DFT results

With TASK on r²SCAN geometries, we obtain for hexagonal wurtzite CdSe (P6₃mc) containing 2.4×10²⁰ I per cm³ on Se sites, 1.39% of them (periodic dopant array, charge state q = 0, cell fixed to the undoped r2SCAN+rVV10 lattice, no SOC) (remark: not checked against measurements) a valence band edge shift due to doping (lowest split component) of -0.250 eV, a share of the valence-band-edge spectral weight in the lowest split level of 8 %, an E_v(doped) − E_v(undoped) for the second-lowest sublevel of the split edge of 0.003 eV and a spectral weight of the second-lowest sublevel of the split valence band edge of 91 %.